Calculated properties

[hybrid DFT (HSE06)] Mg8TiSi3O16 (#6): computed E_g^dir = 6.467 eV
[M05-2X] MgAgInTe3 (Cm): computed E_g^dir = 3.672 eV
[GW (G₀W₀@r2SCAN)] Bi2SiN2O2 (#164), constrained to the Bi2CN2O2 lattice: computed E_g^dir = 1.610 eV, median optical excitation energy = 5.565 eV
[hybrid DFT (HSE06)] YAuOS (#67), (001) in-plane biaxial strain of +1%: computed E_g^dir = 1.235 eV, ΔE vs. the undeformed cell = 1.630 meV atom⁻¹, average in-plane stress (tensile positive) = 1.567 GPa